r²SCAN run on non-crystalline In–Ga–Zn oxide with [In]:[Ga]:[Zn] = 3:1:1, In atom (neighbours O at 2.07, 2.08, 2.10, 2.13 and 2.23 Å; nearest metal Zn at 3.05 Å; 2.74 Å from the defect) at interstitial H (charge +1; as a hydroxyl; nearest metals In at 2.6 Å, Ga at 2.7 Å, In at 2.7 Å, In at 2.9 Å and In at 3.0 Å) (remark: such values missed their lab check, which had only other elements; a learned potential made the glass) finished: ¹¹⁵In nuclear quadrupole coupling constant (C_Q) = -231 MHz, asymmetry ηQ of the quadrupole coupling tensor = 0.66
HISS run on Zn-on-In substitutional defect near the amorphous HfO₂/amorphous In₂O₃ heterointerface, 3.1 angstroms inside the In₂O₃ (amorphous) from interface 1 (remark: one site in one model; a metastable level in HSE06; includes a wider rearrangement of the stack; the same calculation in HSE06 missed its lab check) finished: 0/-1 CTL referenced to the VBM of amorphous In₂O₃ = 1.31 eV
r²SCAN run on N-vacancy–2H complex near the interface of an Al₂O₃ overlayer on GaN(0001), in the GaN, 1.5 Å away from interface 1 with Al₂O₃, gallium face (0001) (remark: one site in one model; a metastable level in HSE06; the passivant doesn't stay bonded at the defect; the defect moves or rebonds away from this site; includes a wider rearrangement of the stack; its depth differs with its charge; the same calculation in HSE06 missed its lab check) finished: +3/+2 trap level above the GaN valence band edge = 2.05 eV
LAK on r2SCAN geometries run on non-crystalline In–Ga–Zn oxide with [In]:[Ga]:[Zn] = 1:3:6, Zn atom (bonded to 4 O; 2.62 Å from the defect) at interstitial H (charge -1; as a hydroxyl; nearest metals Zn at 2.6 Å, Zn at 2.6 Å, Zn at 2.6 Å, Ga at 2.6 Å and Zn at 2.8 Å) (remark: such values missed their lab check; a learned potential made the glass; it may ionize in a larger cell; metals trap two of the electrons, and in HSE06 such forms are almost never as stable as charge +1; includes a lasting rearrangement of the glass) finished: QCC C_Q for Zn-67 = -19.5 MHz